Simulation summary

Crystal	Symmetry	System	Functional	Remark	Result
LaAc₄Mg₂AlSi₂N₁₀	P2₁/m, No. 11	-	r²SCAN+rVV10	-	density 7.54 g/cm³; energy relative to the most stable decomposition products 43 meV atom⁻¹; E_coh per atom 5.69 eV/atom
MgCdS2	P4/mmm	-	the study of doping limits (r²SCAN+rVV10, against HSE06's band edges)	-	p-type doping limit relative to the valence band maximum -0.14 eV; n-type doping limit below the CBM -0.69 eV
BaScSiO4F	C2/c	-	DFT-r2SCAN	-	volume 14 Å³/atom
InNbW₃Se₈	P6₃/mmc, No. 194	-	DFT-r2SCAN	-	modulus of elasticity in shear 24 GPa; Young's modulus E 59 GPa
Zn₂BeS₃	Cmc2₁, No. 36	point defect P_{S}	the study of a defect (r²SCAN+rVV10, against HSE06's band edges, with one trapped carrier's self-interaction removed)	-	defect formation energy at mid-gap under the most favorable growth conditions 0.41 eV
HfTi₂Mo₃C₆	P6₃22, No. 182	(112̄1) slab	DFT-r2SCAN	-	γ_surf 2.9 J m-2
MgZn₃O₄	Pmn2₁, No. 31	(010) slab	DFT-r2SCAN	-	VBM depth below vacuum 6.2 eV
LiNiSn	Pnma, No. 62	(101) slab	DFT-r2SCAN	on (101), next to Ni	adsorption energy ΔE_ads of H₂ dissociated into neighboring fragments, calculated with r2SCAN -0.87 eV
Zr2MoBN2	Cmcm	-	DFT-r2SCAN	-	density 7.64 g/cm³; energy relative to the most stable decomposition products 3 meV atom⁻¹; E_coh per atom 6.94 eV/atom; density of states at the Fermi energy 0.28 per eV per atom
Li₁₄MnN₅	Cmmm, No. 65	-	PBE0	-	net magnetic moment μ 0.0 Bohr magnetons per atom
BaThO₃	R3c, No. 161	-	r²SCAN+rVV10, harmonic	-	r2SCAN wavenumber of the lowest Γ-point optical phonon (negative when imaginary) 35 1/cm; ω_max(Γ) (r2SCAN, no LO-TO splitting) 701 1/cm; lowest r2SCAN vibrational frequency among modes that double the unit cell (negative for an imaginary mode) 35 1/cm; frequency of the most unstable phonon mode from r2SCAN (negative, or 0 if all modes are stable) 0 1/cm; ω_max (r2SCAN) 701 1/cm; r²SCAN mean phonon frequency 229 1/cm
NaPrTe₂	I4₁/amd, No. 141	-	r²SCAN+rVV10	4f moments left out	net magnetic moment μ 0.0 Bohr magnetons per atom